Computed values

- trigonal GaIn6Mg10 (space group P-31m): r2SCAN states at the Fermi level 0.42 per eV per atom
- Sr3Ag4Sb4 (space group Immm): r2SCAN+rVV10 states at the Fermi level 0.15 per eV per atom
- tetragonal Sn4Ag3MgSr2 (space group P-4m2): r2SCAN states at the Fermi level 0.41 per eV per atom
- monoclinic Sc4Sb2TeSe (space group P2/m): r2SCAN states at the Fermi level 0.50 per eV per atom
- Mg5Ag4Bi (space group P4/mmm): r2SCAN states at the Fermi level 0.28 per eV per atom
- TiVRu2 (space group Fm-3m): r2SCAN states at the Fermi level 0.72 per eV per atom
- tetragonal In3ZnMg4Ba2 (space group P-4m2): r2SCAN states at the Fermi level 0.64 per eV per atom
- tetragonal Zn2AuZr3 (space group P4/mmm): r2SCAN states at the Fermi level 0.72 per eV per atom
- hexagonal Al3In2RhSc3 (space group P-62m): r2SCAN states at the Fermi level 0.29 per eV per atom
- tetragonal Ag2LaCa (space group P4/mmm): r2SCAN states at the Fermi level 0.83 per eV per atom
- RuPd (space group P4/nmm): r2SCAN states at the Fermi level 1.00 per eV per atom
- tetragonal Al3CuPd12 (space group P4/mmm): r2SCAN states at the Fermi level 0.83 per eV per atom
- tetragonal AuMnZr2 (space group P4/mmm): r2SCAN states at the Fermi level 0.62 per eV per atom
- tetragonal AgPd4La2Ge3 (space group P-4m2): r2SCAN states at the Fermi level 0.58 per eV per atom
- Mg2AgGa3 (space group Fmmm): r2SCAN states at the Fermi level 0.32 per eV per atom
- Co10GeB3 (space group Fm-3m): r2SCAN states at the Fermi level 1.08 per eV per atom
- tetragonal MoV2Ti (space group P4/mmm): r2SCAN states at the Fermi level 1.08 per eV per atom
- tetragonal Ga2Rh2Y (space group P4/nmm): r2SCAN states at the Fermi level 0.46 per eV per atom
- cubic GaAgCaSr (space group F-43m): r2SCAN states at the Fermi level 0.69 per eV per atom
- orthorhombic AuPdCaSr (space group Amm2): r2SCAN states at the Fermi level 0.40 per eV per atom
- rhombohedral Sc2CBi (space group R-3m): r2SCAN states at the Fermi level 0.28 per eV per atom
- Hf4Fe2In3Sn2 (space group P2/m): r2SCAN states at the Fermi level 0.33 per eV per atom
- YPd4Ag (space group F-43m): r2SCAN states at the Fermi level 0.76 per eV per atom
- rhombohedral SnInNi3Se2 (space group R-3m): r2SCAN states at the Fermi level 0.49 per eV per atom